When MgNi$_4$As$_2$ (space group P4$_2$/mnm, No. 136) is calculated with DFT-r2SCAN, the E$_{form}$ is -0.32 eV atom⁻¹.

We ran DFT-r2SCAN on Na9TlCaPdSc4O14 (space group P-1) and found that its E$_{form}$ is -2.36 eV atom⁻¹.

When HgGa$_2$Se$_2$ (space group P$\bar{6}$m2, No. 187) is calculated with r2SCAN+rVV10, the E$_{form}$ is -0.50 eV atom⁻¹.

We ran DFT-r2SCAN on Tl$_2$Pt$_3$S$_4$ (space group Fddd, No. 70) and found that its E$_{form}$ is -0.45 eV atom⁻¹.

We ran DFT-r2SCAN on MnP-type PdSi and found that its E$_{form}$ is -0.51 eV atom⁻¹. In the lab, it shows a formation enthalpy of -54 kJ/mol, or -0.28 eV/atom.

We ran r2SCAN+rVV10 on YGe$_3$ (space group Cmcm, No. 63) and found that its E$_{form}$ is -0.51 eV atom⁻¹.

We ran DFT-r2SCAN on HfZrC (space group C2/m, No. 12) and found that its E$_{form}$ is -0.72 eV atom⁻¹.

We ran DFT-r2SCAN on Mg$_3$Zn$_3$Mn$_2$Mo$_7$ON$_{14}$ (space group P3m1, No. 156) and found that its E$_{form}$ is -0.81 eV atom⁻¹.

We ran DFT-r2SCAN on Ca2YCu2Si2S (space group P63/mmc) and found that its E$_{form}$ is -1.04 eV atom⁻¹.

When Hg$_3$O$_2$ (space group R32, No. 155) is calculated with r2SCAN+D4, the E$_{form}$ is -0.22 eV atom⁻¹.

When Al$_3$B$_{19}$N$_{16}$ (space group P$\bar{3}$m1, No. 164) is calculated with DFT-r2SCAN, the E$_{form}$ is -1.12 eV atom⁻¹.

When ScB$_4$ (space group P4/mbm, No. 127) is calculated with DFT-r2SCAN, the E$_{form}$ is -0.53 eV atom⁻¹.

We ran DFT-r2SCAN on Zr$_8$C$_3$N$_4$ (space group C2/m, No. 12) and found that its E$_{form}$ is -1.49 eV atom⁻¹.

When Cs$_2$LiCu$_5$Se$_6$ (space group P$\bar{4}$m2, No. 115) is calculated with DFT-r2SCAN, the E$_{form}$ is -0.60 eV atom⁻¹.

When CuGe$_3$Si (space group R$\bar{3}$m, No. 166) is calculated with DFT-r2SCAN, the E$_{form}$ is 0.01 eV atom⁻¹.

We ran DFT-r2SCAN on Cu$_2$GeTe$_3$ (space group Pnma, No. 62) and found that its E$_{form}$ is -0.06 eV atom⁻¹. As measured, Cu2GeTe3 (phase not stated) has a formation enthalpy of -92 kJ/mol (298 K, EMF).